We ran DFT-LDA on MgNi2Sb (space group Fm-3m) and found that its density is 8.00 g/cm³, its energy above competing phases is 74 meV/atom and its states at Fermi level is 0.39 per eV per atom.